Simulation summary

PBE0 predicts that the potassium lithium lead fluoride KLiPbF6 (P-31c) has an energy of formation of -2.50 eV per atom.
rev-vdW-DF2 predicts that the niobium selenide Nb2Se (P4/nmm) has an energy of formation of -0.53 eV per atom.
r2SCAN+rVV10 predicts that CoMoC2O4N2H8 (P21/c) has an energy of formation of -0.79 eV per atom.
r2SCAN gives Na4AlTiSi2O12P (Cc) an energy of formation of -2.78 eV per atom.
r2SCAN+U gives Ca8La8Mn7Fe8RhO48 (P1) an energy of formation of -2.67 eV per atom.
r2SCAN+D4 gives VTe2I2 (C2/m) an energy of formation of -0.34 eV per atom.
r2SCAN+U gives the copper indium hafnium oxide Cu16In7HfO32 (C2) an energy of formation of -1.24 eV per atom.
r2SCAN+rVV10 gives the K-Ag compound KAg (R-3m) an energy of formation of 0.10 eV per atom.
r2SCAN+rVV10 predicts that Sc4As2O (I4/mmm) has an energy of formation of -1.77 eV per atom.
r2SCAN gives the lithium tantalum niobium oxide Li32Ta31NbO64 (P-6m2) an energy of formation of -2.59 eV per atom.
r2SCAN gives the Y-In compound Y2In (P63/mmc) an energy of formation of -0.50 eV per atom.
r2SCAN predicts that the Dy-Fe-Al compound DyFe2Al (P-3m1) has an energy of formation of -0.19 eV per atom.
r2SCAN+rVV10 gives SrCaC2O6 (Pmc21) an energy of formation of -2.49 eV per atom.
r2SCAN+rVV10 gives the Li-Ag-Cd compound Li2Ag5Cd5 (P3m1) an energy of formation of -0.13 eV per atom.
r2SCAN predicts that the strontium zirconium titanium oxide Sr4Zr3TiO12 (P-1) has an energy of formation of -3.54 eV per atom.
HSE06 predicts that Al7Ag16SbB8O32 (I-4) has an energy of formation of -1.65 eV per atom.
r2SCAN gives CdCu2SiSeS3 (Cm) an energy of formation of -0.59 eV per atom.
r2SCAN gives the scandium gallium nitride ScGaN2 (Pna21) an energy of formation of -1.23 eV per atom.
r2SCAN gives the indium molybdenum rhenium oxide In18Mo2ReO36 (P-3) an energy of formation of -1.85 eV per atom.
r2SCAN+rVV10 predicts that Er2TeS2 (Immm) has an energy of formation of -2.15 eV per atom.
HSE06 predicts that the neodymium bismuth aluminum oxide NdBiAl2O6 (R3) has an energy of formation of -2.73 eV per atom.
r2SCAN+U predicts that Zn7BeFe4P8O32 (P1) has an energy of formation of -2.24 eV per atom.
r2SCAN gives LaYO2 (R-3m) an energy of formation of -3.05 eV per atom.
LDA predicts that the niobium germanide Nb5Ge (Cmmm) has an energy of formation of -0.18 eV per atom.
r2SCAN+rVV10 gives LiPbI3 (R-3) an energy of formation of -0.96 eV per atom.
r2SCAN predicts that cubic SrRuO3 (Pm-3m) has an energy of formation of -2.02 eV per atom.
r2SCAN+U gives the strontium vanadium tungsten oxide Sr16V7WO32 (P-1) an energy of formation of -3.00 eV per atom.
r2SCAN predicts that Al35NbN36 (P3m1) has an energy of formation of -1.57 eV per atom.
r2SCAN+rVV10 gives BeCu2SiS4 (I-42m) an energy of formation of -0.71 eV per atom.
PBEsol gives NbGe (P213) an energy of formation of -0.43 eV per atom.
r2SCAN gives the Tc-Ru compound TcRu (P-6m2) an energy of formation of -0.07 eV per atom.
r2SCAN gives the tantalum niobium nitride Ta11NbN12 (R32) an energy of formation of -1.34 eV per atom.